First-principles data

(101) surface of α-cristobalite SiO2 with 4.9 Q³ silanols per nm², reaction O-SiH3* + H → O-SiH2* + H2 (hydrogen abstraction by a radical; following O-H* + SiH3(NiPr2) → O-SiH3* + HNiPr2; the grafted Si is bonded to one O of the surface), in-plane supercell area of 1.63 nm² by HSE06-D3(BJ)//r2SCAN+rVV10 with a ωB97M-V cluster correction (remark: not checked against measurements) → forward barrier from the adsorbed state 0.06 eV, transition state energy ETS referenced to the non-interacting reactants 0.05 eV, reverse barrier from the adsorbed products 0.58 eV, overall energy barrier including desorption (largest rise from any state to a subsequent one) 0.08 eV
fluorinated α-Al2O3(0001), with 15.3 bridging F per nm², recoil ejection of O from the surface, O atom 2.07 Å below the topmost atom, with 4 O-Al bonds to the surface, 23.24 eV recoil along the outward surface normal, 1.37 nm² cell, 0 K, single trajectory by r2SCAN molecular dynamics → potential energy gained by the system at time 3.28 fs 2.72 eV, potential energy gained by the system at time 6.98 fs 9.02 eV, potential energy gained by the system at time 11.73 fs 12.81 eV, potential energy gained by the system at time 19.69 fs 12.94 eV, potential energy gained by the system at time 29.88 fs 15.12 eV, potential energy gained by the system at time 43.42 fs 18.52 eV
amorphous InGaZnO4 of low density (4.75 g/cm³), Ga atom (bonded to 4 O; 3.82 Å from the defect) at an O vacancy holding one H (charge -1; as H on metal; the missing O was bonded to 1 In, 1 Ga and 2 Zn; nearest metals Zn at 1.7 Å, Ga at 2.0 Å, Zn at 2.3 Å, In at 2.5 Å and Zn at 3.2 Å) by HSE06 on r2SCAN geometries (remark: such values missed their lab check; a learned potential made the glass; it may ionize in a larger cell; metals trap two of the electrons, and in HSE06 such forms are almost never as stable as charge +1) → ⁷¹Ga NMR quadrupolar coupling parameter C_Q 18.9 MHz
Mo (110), bare, triethylaluminium adsorbed on a full inhibitor layer of aniline (bound by aniline → C6H6N* + ½ H2; 2.6 per nm²), less one molecule per cell,, 1.54 nm² supercell, gas pressure 10 Pa by transition-state theory on optB88-vdW//r2SCAN+rVV10 (remark: not checked against measurements; with estimated vibrations) → log10(θ) at adsorption-desorption equilibrium for the intact molecule, 250 °C, reactions ignored 0.0